formula; space group; system; method; remark; result
4H-SiC; -; Al atom occupying a C lattice site, at the 2b Wyckoff position with 4 Si nearest neighbours, average distance 1.88 Å; DD-RSH-CAM; "a charge may not be stable; an unsure finite-size correction; this method missed its lab check"; "transition level above valence band (+5/+4) 0.22 eV; transition level below conduction band (+5/+4) 3.11 eV"
ferroelectric TaLiO₃; -; La atom occupying a Ta lattice site; HSE06; "less sure for a partly filled d or f shell; the host's gap is unsure"; "transition level above valence band (+4/+2) 1.25 eV; transition level below conduction band (+4/+2) 4.24 eV; transition level above valence band (+2/-2) 1.50 eV; transition level below conduction band (+2/-2) 3.99 eV"
wurtzite AlN; P63mc; Au on Al's site; r2SCAN with HSE06 band edges; "spin-orbit coupling matters here, and is left out; less sure for a partly filled d or f shell; the host's gap may be too narrow"; "transition level above valence band (-1/-2) 2.97 eV; transition level below conduction band (-1/-2) 2.63 eV"
C adatom on free-standing monolayer 2H-MoTe₂; -; -; HSE06; "the defect holds the carrier little better than the perfect sheet does; the same atoms are lower as another defect; such values missed their lab check"; "transition level above valence band (0/-2) 1.79 eV; transition level below conduction band (0/-2) -0.22 eV; transition level relative to the vacuum level (0/-2) -3.42 eV"
InP; -; Ir atom occupying an In lattice site, net magnetization 1 μB (q = +1), 2 μB (q = 0); HSE06; the spin is unsure; "transition level above valence band (+1/0) 0.70 eV; transition level below conduction band (+1/0) 0.65 eV"
α-Al₂O₃; -; Ga atom occupying an Al lattice site, net magnetization 1 μB (q = +1), 0 μB (q = 0); HSE06; -; "transition level above valence band (+1/0) 0.18 eV; transition level below conduction band (+1/0) 7.94 eV"
beta-Si₃N₄; P6₃/m, no. 176; Ag interstitial, net magnetization 1 μB (q = -2), 0 μB (q = -3); r2SCAN; "one charge is never the lowest (negative U); this method missed its lab check"; "transition level above valence band (-2/-3) 4.62 eV; transition level below conduction band (-2/-3) 0.37 eV"
ZnSe; -; W atom occupying a Zn lattice site; HSE06; "spin-orbit coupling matters here, and is left out; less sure for a partly filled d or f shell; the host's gap may be too narrow"; "transition level above valence band (+2/+1) 1.14 eV; transition level below conduction band (+2/+1) 1.28 eV; transition level above valence band (+1/0) 1.88 eV; transition level below conduction band (+1/0) 0.54 eV"
Ni atom adsorbed on the surface of a freestanding 1T-HfSe₂ monolayer; -; -; r2SCAN+rVV10; such values missed their lab check; "transition level above valence band (0/-1) 1.04 eV; transition level below conduction band (0/-1) -0.08 eV; transition level relative to the vacuum level (0/-1) -4.86 eV; transition level above valence band (-1/-2) 1.39 eV; transition level below conduction band (-1/-2) -0.43 eV; transition level relative to the vacuum level (-1/-2) -4.51 eV"
Cl on O's site in free-standing monolayer SnO; -; -; HSE06; "the same atoms are lower as another defect; such values missed their lab check"; "transition level above valence band (+1/0) 2.20 eV; transition level below conduction band (+1/0) 1.79 eV; transition level relative to the vacuum level (+1/0) -3.90 eV; transition level above valence band (0/-1) 2.72 eV; transition level below conduction band (0/-1) 1.27 eV; transition level relative to the vacuum level (0/-1) -3.38 eV"
N_O defect in a-In-Ga-O (In/Ga = 1/2); -; O site with Ga–O = 1.82 Å and In–O = 2.10, 2.21 Å before defect formation; r2SCAN; "a learned potential made the glass; not checked against measurements, and a related check on crystals missed; one site in one model"; transition level above valence band (+1/-1) 0.71 eV
zincblende Ge₀.₅Si₀.₅; F4̄3m, no. 216; Cr atom occupying a Ge lattice site; DD-RSH-CAM; "less sure for a partly filled d or f shell; this method missed its lab check"; "transition level above valence band (0/-1) 0.61 eV; transition level below conduction band (0/-1) 0.40 eV"
monoclinic Ga₂O₃; -; Pd atom occupying a Ga lattice site, lowest formation energy configuration for each q; DD-r2SCAN; not checked against measurements; "transition level above valence band (+1/0) 2.97 eV; pressure coefficient of the transition level's height above the valence band (+1/0) 19 meV/GPa; pressure coefficient of the transition level's depth below the conduction band (+1/0) 26 meV/GPa"
Si on an inner site of N in free-standing monolayer WSi2N4; -; -; r2SCAN+rVV10 with spin–orbit coupling; "the same atoms are lower as another defect; such values missed their lab check"; "transition level above valence band (0/-1) 0.48 eV; transition level below conduction band (0/-1) 1.75 eV; transition level relative to the vacuum level (0/-1) -4.73 eV"
interstitial La in amorphous LaAlO₃; -; averaged over the lowest-energy site in each cell; DD-PBE0 on r2SCAN geometries; "not checked against measurements; a learned potential made the glass; charge or spin leaves the guest in some cells"; transition level above valence band (+3/+2) 4.55 eV
C; Fd3̄m, no. 227; Fe substitutional, net magnetization 0 μB (q = 0), 1 μB (q = -1); HSE06; -; "transition level above valence band (0/-1) 3.96 eV; transition level below conduction band (0/-1) 1.33 eV"